Calculated properties

## RuCpEt(CO)2 adsorbed on amorphous SiO2 with 4.1 F per nm², coverage 0.69 per nm², intact
r2SCAN+rVV10 results
remark: one small patch, and a learned potential made the glass; the surface is metastable, as it has a lower form
deformation energy of the surface: 0.01 eV
ΔE_def of the adsorbate: 0.01 eV
interaction energy between the distorted adsorbate and distorted surface: -0.83 eV
ΔEc,nl on adsorption (nonlocal dispersion term): -0.57 eV

## NO adsorbed on Si(111), with one CH3 on each top Si atom, coverage 0.87 per nm², intact
r2SCAN+rVV10 results
remark: the gap nearly closes, so it's sensitive to the cell and method; at best metastable, as a reacted form is lower in r2SCAN+rVV10
deformation energy of the surface: 0.00 eV
ΔE_def of the adsorbate: 0.00 eV
interaction energy between the distorted adsorbate and distorted surface: -0.11 eV
ΔEc,nl on adsorption (nonlocal dispersion term): -0.07 eV
zero-point energy change upon adsorption (ΔZPE): 0.01 eV
maximum adsorbate vibrational wavenumber (harmonic approximation): 1922 1/cm

## SiMe3(NHSiMe3) adsorbed on bare Ge(100), with buckled dimers (p(2×2)), coverage 0.78 per nm², intact
r2SCAN+rVV10 results
deformation energy of the surface: 0.34 eV
ΔE_def of the adsorbate: 0.57 eV
interaction energy between the distorted adsorbate and distorted surface: -1.74 eV
ΔEc,nl on adsorption (nonlocal dispersion term): -0.60 eV

## bare m-ZrO2(-111) with adsorbed H2S, coverage 0.75 per nm², intact
r2SCAN+rVV10 results
remark: at best metastable, as a reacted form is lower in r2SCAN+rVV10
deformation energy of the surface: 0.15 eV
ΔE_def of the adsorbate: 0.03 eV
interaction energy between the distorted adsorbate and distorted surface: -1.02 eV
ΔEc,nl on adsorption (nonlocal dispersion term): -0.19 eV
zero-point energy change upon adsorption (ΔZPE): 0.08 eV
maximum adsorbate vibrational wavenumber (harmonic approximation): 2672 1/cm

## HfCl4 adsorption on clean P6_3mc ZnO(10-10), coverage 0.75 per nm², intact
r2SCAN+rVV10 results
deformation energy of the surface: 2.74 eV
ΔE_def of the adsorbate: 4.06 eV
interaction energy between the distorted adsorbate and distorted surface: -10.85 eV
ΔEc,nl on adsorption (nonlocal dispersion term): -0.63 eV
zero-point energy change upon adsorption (ΔZPE): 0.04 eV
maximum adsorbate vibrational wavenumber (harmonic approximation): 298 1/cm

## atomic H adsorbed on amorphous Al2O3 with 7.2 F per nm², coverage 0.90 per nm²
r2SCAN+rVV10 results
remark: one small patch, and a learned potential made the glass; the surface is metastable, as it has a lower form
deformation energy of the surface: 1.80 eV
interaction energy between the distorted adsorbate and distorted surface: -2.68 eV
ΔEc,nl on adsorption (nonlocal dispersion term): -0.05 eV
zero-point energy change upon adsorption (ΔZPE): 0.31 eV
maximum adsorbate vibrational wavenumber (harmonic approximation): 3218 1/cm

## PO(OMe)3 adsorbed on bare Cu(111), coverage 1.14 per nm², intact
r2SCAN+rVV10 results
deformation energy of the surface: 0.05 eV
ΔE_def of the adsorbate: 0.14 eV
interaction energy between the distorted adsorbate and distorted surface: -1.24 eV
ΔEc,nl on adsorption (nonlocal dispersion term): -0.55 eV

## AlEt3 adsorbed on bare β-Ga2O3(010), coverage 0.73 per nm², intact
r2SCAN+rVV10 results
remark: partly dissociated, with a bond stretched by over 18%; the surface is metastable, as it has a lower form; at best metastable, as a reacted form is lower in r2SCAN+rVV10
deformation energy of the surface: 1.28 eV
ΔE_def of the adsorbate: 2.79 eV
interaction energy between the distorted adsorbate and distorted surface: -7.39 eV
ΔEc,nl on adsorption (nonlocal dispersion term): -0.66 eV

## thiophene adsorbed on TiN(111), with a full layer of O in the places of the next N, coverage 1.08 per nm², intact
r2SCAN+rVV10 results
remark: an idealized termination
deformation energy of the surface: 0.01 eV
ΔE_def of the adsorbate: 0.00 eV
interaction energy between the distorted adsorbate and distorted surface: -0.49 eV
ΔEc,nl on adsorption (nonlocal dispersion term): -0.34 eV

## TiCl4/TaC(100), clean surface, coverage 0.78 per nm², intact
r2SCAN+rVV10 results
deformation energy of the surface: 0.93 eV
ΔE_def of the adsorbate: 3.16 eV
interaction energy between the distorted adsorbate and distorted surface: -8.81 eV
ΔEc,nl on adsorption (nonlocal dispersion term): -0.70 eV
zero-point energy change upon adsorption (ΔZPE): 0.04 eV
maximum adsorbate vibrational wavenumber (harmonic approximation): 344 1/cm

## TiCl4 on clean Mo(110), coverage 0.89 per nm², intact
r2SCAN+rVV10 results
remark: partly dissociated, with a bond stretched by over 18%; at best metastable, as a reacted form is lower in r2SCAN+rVV10
deformation energy of the surface: 0.34 eV
ΔE_def of the adsorbate: 3.93 eV
interaction energy between the distorted adsorbate and distorted surface: -8.23 eV
ΔEc,nl on adsorption (nonlocal dispersion term): -0.77 eV
zero-point energy change upon adsorption (ΔZPE): 0.00 eV
maximum adsorbate vibrational wavenumber (harmonic approximation): 338 1/cm

## adsorbed HI on β-Si3N4(0001) with surface densities of 6.0 nm⁻² NH2 and 6.0 nm⁻² NH, coverage 0.67 per nm², intact
r2SCAN+rVV10 results
remark: at best metastable, as a reacted form is lower in r2SCAN+rVV10
deformation energy of the surface: 0.02 eV
ΔE_def of the adsorbate: 0.00 eV
interaction energy between the distorted adsorbate and distorted surface: -0.29 eV
ΔEc,nl on adsorption (nonlocal dispersion term): -0.14 eV
zero-point energy change upon adsorption (ΔZPE): 0.03 eV
maximum adsorbate vibrational wavenumber (harmonic approximation): 2259 1/cm